Simulation summary

Task: estimate the ωB97M-V//ωB97X-D3(BJ) result for the gas-phase reaction HfCpCl3 + Si(NH2)(OSiH3)3 → Hf(NH2)CpCl2 + SiCl(OSiH3)3 (second reactant: a molecular model of an amino group on oxide; surface modeled: silicon oxynitride) (remark: not checked against measurements).
Answer: reaction Gibbs free energy (T = 400 °C, p = 1 bar) 61.0 kJ mol⁻¹